First-principles data

1. LiNi₂O₄ (space group I4₁/amd, #141): r2SCAN+U (remark: the magnetic order is undecided) net moment 0.1 μB per atom
2. SrAgAl₄Si₂ (space group R3̄m, #166): r2SCAN shear modulus 42 GPa, Young's modulus 105 GPa
3. AuO (space group P2₁/c, #14): r2SCAN volume 15 Å³ per atom
4. CuBS2 (space group I-42d), carriers: holes: a model fitted to full electron-phonon transport (PBEsol, on bands fitted to HSE06's, with spin-orbit coupling) best power factor with holes, as a mean over directions, by a model fitted to full matrix elements 30 μW/(cm K²)